First-principles data

Task: estimate the r2SCAN meta-GGA result for Mo (bcc) sigma-5 (210)[001] symmetric tilt boundary containing As (most compressed Mo substitutional site, solute coverage 1/0.89 nm⁻²) (remark: this method missed its lab check).
Answer: segregation energy from a substitutional site in bulk Mo (negative if bound) -0.62 eV